DFT results

Crystal & Space group & Theory & Bulk modulus [GPa] \\
\hline
Sc$_{3}$Mg$_{2}$Tc & P$\bar{3}$m1, no. 164 & r2SCAN & 76 \\